DFT results

Calculations on V<sub>F</sub><sup>0</sup> in tetragonal Ba<sub>2</sub>F<sub>2</sub>BrI (space group P4mm) (simulation box of 24 atoms) with r2SCAN meta-GGA yield a mean outward shift of the defect site's first shell of neighbours of 0.039 Å and a largest shift of a host atom of 0.064 Å. Calculations on Se<sub>S</sub><sup>0</sup> (site 2 of 2) in trigonal TiSn<sub>3</sub>S<sub>2</sub>Se<sub>6</sub> (space group P3m1) (simulation box of 36 atoms) with r2SCAN+D3(BJ) yield a mean outward shift of the defect site's first shell of neighbours of 0.040 Å and a largest shift of a host atom of 0.044 Å. Calculations on a neutral Zn vacancy (next to 4 Se) in Cd3Zn2Se4Te (space group R3m) (40-atom cell) with r2SCAN meta-GGA yield a mean outward shift of the defect site's first shell of neighbours of 0.022 Å and a largest shift of a host atom of 0.146 Å. Calculations on Co<sub>Cr</sub><sup>0</sup> in tetragonal CrCo<sub>4</sub>Ga<sub>3</sub> (space group P4/mmm) (simulation box of 32 atoms) with r2SCAN meta-GGA yield a mean outward shift of the defect site's first shell of neighbours of -0.029 Å and a largest shift of a host atom of 0.049 Å. With r2SCAN meta-GGA, we obtain for V<sub>N</sub><sup>0</sup> (next to 6 Y) in rhombohedral Y<sub>2</sub>Sc<sub>2</sub>GaN<sub>5</sub> (space group R-3m) (simulation box of 30 atoms) a mean outward shift of the defect site's first shell of neighbours of 0.058 Å and a largest shift of a host atom of 0.060 Å. Calculations on a neutral F vacancy (next to 2 Li and 2 Mn) in Li2MnF5 (space group C2/c) (32-atom cell) with r2SCAN meta-GGA yield a mean outward shift of the defect site's first shell of neighbours of 0.183 Å and a largest shift of a host atom of 0.258 Å. With r2SCAN meta-GGA, we obtain for a neutral S vacancy in BeZnS2 (space group I-42d) (32-atom cell) a mean outward shift of the defect site's first shell of neighbours of -0.088 Å and a largest shift of a host atom of 0.599 Å. Calculations on Tl<sub>Pt</sub><sup>0</sup> (11-fold site) in tetragonal Pt<sub>5</sub>TlP (space group P4/mmm) (simulation box of 28 atoms) with r2SCAN meta-GGA (remark: doubtful: the result may have an error that comes from the set-up or the analysis) yield a mean outward shift of the defect site's first shell of neighbours of 0.195 Å. Calculations on a neutral Al-on-As antisite (next to 3 Al and 1 In) in InAl3As3Sb (space group Amm2) (32-atom cell) with r2SCAN meta-GGA yield a mean outward shift of the defect site's first shell of neighbours of 0.073 Å and a largest shift of a host atom of 0.185 Å. Calculations on Au<sub>Bi</sub><sup>0</sup> (next to 6 Au and 1 Ge) in monoclinic Au<sub>4</sub>GeBi<sub>2</sub> (space group P2<sub>1</sub>/m) (simulation box of 28 atoms) with DFT (PBEsol) yield a mean outward shift of the defect site's first shell of neighbours of -0.126 Å and a largest shift of a host atom of 0.345 Å. With r2SCAN meta-GGA, we obtain for a neutral Sn-on-Ag antisite (site 1 of 2) in Ag6InSn (space group P-6m2) (24-atom cell) a mean outward shift of the defect site's first shell of neighbours of 0.053 Å and a largest shift of a host atom of 0.109 Å. Calculations on V<sub>O</sub><sup>0</sup> (3-fold site) in rhombohedral KLa<sub>2</sub>TaO<sub>6</sub> (space group R3) (simulation box of 30 atoms) with r2SCAN meta-GGA yield a mean outward shift of the defect site's first shell of neighbours of -0.009 Å. With r2SCAN meta-GGA, we obtain for Pb<sub>Te</sub><sup>0</sup> in monoclinic Pb<sub>4</sub>S<sub>2</sub>SeTe (space group C2) (simulation box of 32 atoms) a mean outward shift of the defect site's first shell of neighbours of -0.021 Å and a largest shift of a host atom of 0.093 Å. Calculations on V<sub>Ba</sub><sup>0</sup> in trigonal BaAuP (space group P-3m1) (simulation box of 54 atoms) with r2SCAN meta-GGA yield a mean outward shift of the defect site's first shell of neighbours of -0.005 Å and a largest shift of a host atom of 0.113 Å. Calculations on V<sub>Se</sub><sup>0</sup> (site 2 of 3) in monoclinic Cd<sub>5</sub>SSe<sub>3</sub>Te (space group Cm) (simulation box of 30 atoms) with HSE06 hybrid DFT yield a mean outward shift of the defect site's first shell of neighbours of -0.278 Å and a largest shift of a host atom of 0.659 Å. Calculations on Zn<sub>Ti</sub><sup>0</sup> (site 3 of 3) in tetragonal Ti<sub>5</sub>Ru<sub>4</sub>Zn (space group P4/mmm) (simulation box of 40 atoms) with r2SCAN meta-GGA yield a mean outward shift of the defect site's first shell of neighbours of -0.018 Å and a largest shift of a host atom of 0.088 Å. Calculations on V<sub>Ge</sub><sup>0</sup> (site 11 of 14) in trigonal SnGe<sub>14</sub>C (space group P3m1) (simulation box of 48 atoms) with r2SCAN meta-GGA yield a mean outward shift of the defect site's first shell of neighbours of -0.329 Å and a largest shift of a host atom of 0.350 Å. Calculations on V<sub>Ti</sub><sup>0</sup> in trigonal TiTaGe (space group P31m) (simulation box of 27 atoms) with r2SCAN meta-GGA yield a mean outward shift of the defect site's first shell of neighbours of -0.077 Å and a largest shift of a host atom of 0.499 Å. Calculations on a neutral S vacancy (site 1 of 3) in TiSn3S6Se2 (space group P-3m1) (36-atom cell) with rVV10 yield a mean outward shift of the defect site's first shell of neighbours of 0.054 Å and a largest shift of a host atom of 0.690 Å. Calculations on V<sub>Sb</sub><sup>0</sup> (site 4 of 4) in tetragonal In<sub>2</sub>Al<sub>5</sub>Sb<sub>7</sub> (space group I-4m2) (simulation box of 28 atoms) with DFT (PBEsol) yield a mean outward shift of the defect site's first shell of neighbours of -0.227 Å and a largest shift of a host atom of 1.229 Å. With DFT (PBEsol), we obtain for a neutral C vacancy in CrNbCN (space group P4/mmm) (32-atom cell) a mean outward shift of the defect site's first shell of neighbours of 0.066 Å and a largest shift of a host atom of 0.111 Å. With DFT (PBEsol), we obtain for a neutral Sr vacancy in SrI4 (space group P-1) (30-atom cell) a mean outward shift of the defect site's first shell of neighbours of -0.135 Å and a largest shift of a host atom of 1.170 Å. Calculations on La<sub>Y</sub><sup>0</sup> in trigonal LaY<sub>2</sub>Ga<sub>6</sub> (space group P-31m) (simulation box of 27 atoms) with r2SCAN meta-GGA yield a mean outward shift of the defect site's first shell of neighbours of 0.029 Å and a largest shift of a host atom of 0.035 Å. Calculations on Sc<sub>Ir</sub><sup>0</sup> (4-fold site) in tetragonal Sc<sub>2</sub>Ir<sub>5</sub>B<sub>2</sub>Si (space group P4/mbm) (simulation box of 40 atoms) with r2SCAN meta-GGA yield a mean outward shift of the defect site's first shell of neighbours of 0.095 Å and a largest shift of a host atom of 0.096 Å.